Computed values

PtFe3 (space group Pm-3n), two-up, one-down spin sequence | AM05 | net moment 0.83 μB/atom; vs experiment: PtFe3 (Cu3Au (L1_2) type, ordered, Pm-3m): saturation moment per atom 2.2 μB (extrapolated to 0 K, magnetization)
Si4H8N2S2 (space group C2/c), -2% biaxial strain in the (100) plane | r2SCAN+rVV10 | lattice constant a 15.01 Å | lattice constant b 4.663 Å | lattice constant c 12.46 Å | density 1.646 g/cm³ | mean distance to the nearest neighbour 1.562 Å | shortest distance from N to its first shell of neighbours 1.468 Å
2H-ZnS, biaxially strained by +1.5% in the (11-20) plane | GGA-PBEsol | lattice constant a 3.812 Å | lattice constant c 6.299 Å | density 4.138 g/cm³ | mean distance to the nearest neighbour 2.328 Å | shortest distance from Zn to its first shell of neighbours 2.328 Å | longest distance from Zn to its first shell of neighbours 2.343 Å; vs experiment: unstrained ZnS (wurtzite 2H, P63mc): a = 3.82, c = 6.26 Å (synthetic), density 4.09 g/cm³ (X-ray density)
Sr3RuFe2Se9 (space group P-3m1) | r²SCAN (remark: doubtful) | volume 24.4 Å³/atom
ZrSeHBr (space group R3m) | r2SCAN+D3(BJ) | elastic constant C13 8.05 GPa | elastic constant C33 42.75 GPa | elastic constant C44 9.19 GPa | Poisson's ratio (Hill average) 0.247
In3Ag4 (space group I4/mmm), at a pressure of 10 GPa | SOGGA | volume 17.4 Å³/atom
Sn2YLaSb2O12 (space group P31m) | r2SCAN0 | computed smallest direct gap 4.754 eV
PtS (space group P42/mmc), -1.5% biaxial strain in the (001) plane | WC | lowest optical phonon at the zone centre (negative if imaginary) 105.2 cm⁻¹
Na2SiMoN4 (space group I-4) | r2SCAN-L (remark: doubtful) | hole mass (harmonic mean over directions) 1.679 m_e
Ti2CoAl3 (space group P63/mmc) | GAM | energy of formation -0.43 eV/atom
Ir3Cr2 (space group I4/mmm) | SevenNet-l3i5 (machine-learned potential) | shear modulus (Hill average) 120.3 GPa | Young's modulus (Hill average) 316.9 GPa | elastic constant C11 491.0 GPa | elastic constant C12 150.4 GPa | elastic constant C13 252.6 GPa | elastic constant C33 323.7 GPa
Sc7InN8 (space group R-3m) | r²SCAN | hole mass (harmonic mean over directions) 0.389 m_e
Ir3Co3Cr2 (space group Fmmm) | HSE (remark: doubtful: the cell isn't fully relaxed) | volume 13.6 Å³/atom
AgBiTe2 (space group R-3m), started as R-3m | vdW-DF3-opt2 | density of states within about 0.4 eV of the Fermi level 0.253 states/eV per atom
Na2MnSnTe4 (space group P-4) | vdW-DF-cx | net moment 0.00 μB/atom
Au3Cu (space group Pmmn), -0.8% biaxial strain in the (001) plane | EAM (force field) | energy relative to the unstrained cell 0.808 meV/atom | mean in-plane stress, positive in tension -1.048 GPa